Crystal  Space group  Case  Theory  Remark  Result  experimental value
monoclinic Zn12CoMg  #12  point defect V_Zn[0] (site 2 of 4), 28-atom cell, from the pure elements  OFR2  doubtful: it includes the strain energy of another functional's geometry  defect formation energy 0.43 eV  -
4H-elemental silver (11-20)  #194  4.3 Å film  HSE  -  computed band gap 0.00 eV  bulk Ag (Fm-3m): band gap = 0 eV (a metal, no gap)